Computed values

Cd$_{3}$Bi$_{2}$ [Pn$\bar{3}$m], keeping the Cd$_{3}$Sb$_{2}$ lattice
functional: PBEsol
remark: doubtful
density of states within about 0.2 eV of the Fermi level: 0.344 states/eV per atom

ordered CdS$_{0.5}$Se$_{0.5}$ [P$\bar{4}$m2], (001)-plane biaxial strain: +3%
functional: vdW-DF-cx
calculated smallest direct gap: 0.689 eV

ordered Na$_{0.5}$Li$_{0.5}$Ta$_{0.5}$Nb$_{0.5}$S$_{3}$ [R3]
functional: PBE
volume: 20.8 Å³ per atom

ZrGe$_{3}$O$_{8}$ [C222]
functional: HSE06
calculated smallest direct gap: 4.054 eV

ordered W$_{0.75}$Mo$_{0.25}$SeTe [Pm]
functional: rev-vdW-DF2
lattice constant a: 5.901 Å
lattice constant b: 3.419 Å
lattice constant c: 13.81 Å
density: 8.789 g/cm³
mean distance to the nearest neighbour: 2.607 Å
β of the conventional cell: 91.80 °

layered hexagonal AlN [P6$_{3}$/mmc], pressure: 10 GPa
functional: GW (G0W0 from PBE)
calculated band gap: 5.34 eV
experimental value: AlN (2H, P63mc) at ambient pressure: band gap = 6.2 eV (direct)

Y$_{2}$HfSiO$_{7}$ [Cm]
functional: RPBE
formation energy: -3.26 eV per atom

ordered Cd$_{0.75}$Hg$_{0.25}$Te [P$\bar{4}$3m], (001)-plane biaxial strain: +2%
functional: HSE06@PBE
calculated band gap: 1.02 eV
experimental value: Cd0.75Hg0.25Te (alloy, F-43m): optical gap = 1.03 eV (film, electrodeposited, annealed at 300 C, optical absorption)